## nickel(II) oxide, 2D form, both in-plane lattice constants changed by +1%
DFT (PBE) results
mean nearest-neighbour distance: 1.934 Å
thickness excluding van der Waals radii: 0.000 Å
shortest O–X distance (X in the first shell): 1.934 Å
longest O bond length in the first coordination shell: 1.934 Å

## Al3B5As8 [Pm], at 4 GPa
rev-vdW-DF2 results
DOS within ~0.4 eV of E_F: 0.191 states/eV per atom

## S5SeZn6 [P3m1, #156]
HSE06@PBE results
computed electronic band gap: 2.73 eV

## MgCdSSe [R3m], +1.5% uniaxial strain along [11-20]
DFT (PBEsol) results
electron effective mass m*: 0.15 m_0